| Crystal | Space group | System | Theory | Result |
|---|---|---|---|---|
| wadsleyite (Mg₂SiO₄) | - | +3.6% equibiaxial strain in (001) | rigid-ion Morse (force field) | energy relative to the unstrained cell 21.90 meV/atom; mean in-plane stress, positive in tension 9.157 GPa |
| Mg₅BeS₃Se₃ | No. 156 | - | PET-MAD-S 1.6 (machine-learned potential) | energy of formation -1.4 eV per atom |
| HfSn₃O₈ | No. 21 | - | PBEsol | volume 14 Å³ per atom |
| CuCo2IO6 | R3 | - | CHGNet 0.3.0 (machine-learned potential) | elastic constant C11 210.9 GPa; elastic constant C12 144.1 GPa; elastic constant C13 105.5 GPa; elastic constant C33 157.8 GPa; elastic constant C44 -23.89 GPa |